Calculated properties

Q: What does B2GP-PLYP-D3(BJ)//ωB97X-D3(BJ) give for the gas-phase dissociative electron attachment e⁻ + Mg(OH)(hfac) → Mg(hfac)⁻ + OH (hfac: hexafluoroacetylacetonato) (remark: not checked against measurements; a ground state's spin is unsure)?
A: The thermochemical threshold energy at 0 K is 3.09 eV.

Task: estimate the DFT-r2SCAN result for a $\mathrm{C_{i}}$ center in Ti$_5$Si$_3$ (space group P6$_3$/mcm, No. 193) (energetically preferred site, C with 6 neighboring Ti) (remark: rough, from a coarse k-mesh).
Answer: relaxation volume 0.4 Å³